{"compound": "Na2TiGeO5", "space_group": "P4/nmm", "system": "neutral Ti vacancy, 36-atom cell, from the pure elements", "method": "r2SCAN", "ΔEf [eV]": 16.74}
{"compound": "Na2CsAs", "space_group": "Pmmn", "system": "neutral Cs vacancy, 32-atom cell, chemical potentials of the pure elements", "method": "LDA", "remark": "doubtful: it includes the strain energy of another functional's geometry", "ΔEf [eV]": 1.81}
{"compound": "Pd12Sc3Mg", "space_group": "P4/mmm", "system": "neutral Pd vacancy (site 5 of 5), 32-atom cell, chemical potentials of the pure elements", "method": "r²SCAN+D3(BJ)", "ΔEf [eV]": 1.65}
{"compound": "IrRu7Si8", "space_group": "Fmmm", "system": "neutral Ru vacancy (site 2 of 3), 32-atom cell, chemical potentials of the pure elements", "method": "r2SCAN", "ΔEf [eV]": 1.56}
{"compound": "CuSrF4", "space_group": "I4/mcm", "system": "neutral Cu vacancy, 24-atom cell, chemical potentials of the pure elements", "method": "r2SCAN", "ΔEf [eV]": 5.17}
{"compound": "Al2Pd2Ti3", "space_group": "R-3m", "system": "neutral Al vacancy, 28-atom cell, chemical potentials of the pure elements", "method": "PET-OMat-S (machine-learned potential)", "ΔEf [eV]": 2.52}
{"compound": "NbAlSrO5", "space_group": "C2/c", "system": "neutral Al vacancy, 32-atom cell, chemical potentials of the pure elements", "method": "HSE06", "remark": "doubtful", "ΔEf [eV]": 12.80}
{"compound": "PtHfSr2O6", "space_group": "C2/m", "system": "neutral Pt-on-Sr antisite, 30-atom cell, chemical potentials of the pure elements", "method": "PBEsol", "ΔEf [eV]": 7.98}
{"compound": "Mg2LaPt2", "space_group": "P4/mmm", "system": "neutral Pt-on-La antisite, 30-atom cell, from the pure elements", "method": "PBEsol", "ΔEf [eV]": 2.79}
{"compound": "Zn2MgSeTe2", "space_group": "P3m1", "system": "neutral interstitial H atom, 24-atom cell, chemical potentials of the pure elements", "method": "PET-OMat-S (machine-learned potential)", "ΔEf [eV]": 1.14}
{"compound": "Ir2TiCaGe", "space_group": "I-4m2", "system": "neutral Ir vacancy, 25-atom cell, chemical potentials of the pure elements", "method": "HSE06", "remark": "doubtful: it includes the strain energy of another functional's geometry", "ΔEf [eV]": 2.61}
{"compound": "InGa3P3Sb", "space_group": "Pm", "system": "neutral Ga vacancy (next to 4 P), 32-atom cell, from the pure elements", "method": "HSE06", "remark": "doubtful: it includes the strain energy of another functional's geometry", "ΔEf [eV]": 4.60}
{"compound": "VZnLa2O6", "space_group": "R-3", "system": "neutral vanadium-on-La antisite, 30-atom cell, chemical potentials of the pure elements", "method": "r²SCAN+rVV10", "remark": "doubtful: it includes the strain energy of another functional's geometry", "ΔEf [eV]": 4.96}
{"compound": "Sc2LaNO2", "space_group": "P-3m1", "system": "neutral Sc vacancy, 24-atom cell, chemical potentials of the pure elements", "method": "PBEsol", "ΔEf [eV]": 4.59}
{"compound": "SnAuZr4C2", "space_group": "P-6m2", "system": "neutral Zr vacancy (site 2 of 2), 32-atom cell, chemical potentials of the pure elements", "method": "r2SCAN", "ΔEf [eV]": 4.29}
{"compound": "GaBAs2", "space_group": "Fmm2", "system": "neutral interstitial Cu atom, 32-atom cell, chemical potentials of the pure elements", "method": "vdW-DF", "remark": "doubtful: it includes the strain energy of another functional's geometry", "ΔEf [eV]": 3.31}
{"compound": "CuPt4Ca2Ge3", "space_group": "P-4m2", "system": "neutral Cu-on-Ge antisite (4-fold site), 30-atom cell, chemical potentials of the pure elements", "method": "PBEsol", "ΔEf [eV]": 1.00}
{"compound": "Ni8YLa3", "space_group": "Cm", "system": "neutral Ni vacancy (site 1 of 4), 36-atom cell, chemical potentials of the pure elements", "method": "r2SCAN", "ΔEf [eV]": 1.66}
{"compound": "Cu3Pt5", "space_group": "P1", "system": "neutral Pt vacancy (site 1 of 5), 24-atom supercell, Cu-rich conditions", "method": "PBEsol", "ΔEf [eV]": 1.46}
{"compound": "BaAgIn6", "space_group": "P4/mmm", "system": "neutral Ba-on-In antisite (next to 2 Ag and 3 In), 32-atom cell, from the pure elements", "method": "PBEsol", "ΔEf [eV]": 0.80}
{"compound": "InSrClBr2", "space_group": "P21/m", "system": "neutral Cl vacancy, 30-atom cell, chemical potentials of the pure elements", "method": "HSE06", "remark": "doubtful: a label or description may not fit the structure that was computed", "ΔEf [eV]": 3.25}
{"compound": "GaNiTlF6", "space_group": "P312", "system": "neutral Tl interstitial, 27-atom cell, chemical potentials of the pure elements", "method": "AM05", "remark": "doubtful: it includes the strain energy of another functional's geometry", "ΔEf [eV]": 0.87}
{"compound": "Al8Ni4Ca", "space_group": "C2/m", "system": "neutral Ca-on-Ni antisite, 26-atom cell, chemical potentials of the pure elements", "method": "PBEsol", "ΔEf [eV]": 4.50}
{"compound": "SnGa6Ag", "space_group": "P4/mmm", "system": "neutral Ga-on-Ag antisite, 32-atom cell, chemical potentials of the pure elements", "method": "vdW-DF2", "remark": "doubtful: it includes the strain energy of another functional's geometry", "ΔEf [eV]": -0.03}
{"compound": "LiK2Sb", "space_group": "Cmcm", "system": "neutral K vacancy, 32-atom cell, chemical potentials of the pure elements", "method": "r2SCAN", "ΔEf [eV]": 1.85}
{"compound": "H4MnPO5F", "space_group": "P-1", "system": "neutral H vacancy (site 3 of 4), 24-atom cell, chemical potentials of the pure elements", "method": "HSE06", "remark": "doubtful: it includes the strain energy of another functional's geometry", "ΔEf [eV]": 1.95}
{"compound": "Fe2Sr2OSe2F2", "space_group": "I4/mmm", "system": "neutral Fe vacancy, 36-atom cell, chemical potentials of the pure elements", "method": "r²SCAN+rVV10", "remark": "doubtful: it includes the strain energy of another functional's geometry", "ΔEf [eV]": 0.39}
{"compound": "ZrLa6O12", "space_group": "R-3", "system": "neutral O vacancy (next to 4 La), 38-atom cell, chemical potentials of the pure elements", "method": "SevenNet-l3i5 (machine-learned potential)", "ΔEf [eV]": -0.60}
{"compound": "NbTiO4", "space_group": "Cm", "system": "neutral Nb vacancy (site 2 of 3), 36-atom cell, chemical potentials of the pure elements", "method": "r²SCAN+rVV10", "remark": "doubtful: it includes the strain energy of another functional's geometry", "ΔEf [eV]": 2.49}
{"compound": "Cd2Li2PSb", "space_group": "R3m", "system": "neutral Li-on-Cd antisite (next to 6 Li, 3 P and 1 Sb), 24-atom cell, chemical potentials of the pure elements", "method": "r2SCAN", "ΔEf [eV]": -0.60}
{"compound": "Ba2Cu3O5", "space_group": "Cmmm", "system": "neutral Cu vacancy (site 2 of 2), 50-atom cell, from the pure elements", "method": "BLYP", "remark": "doubtful: it includes the strain energy of another functional's geometry", "ΔEf [eV]": 1.12}
{"compound": "Zn2SrBa", "space_group": "P4/mmm", "system": "neutral Ba vacancy, 32-atom cell, chemical potentials of the pure elements", "method": "MACE-MPA-0 (machine-learned potential)", "ΔEf [eV]": 1.54}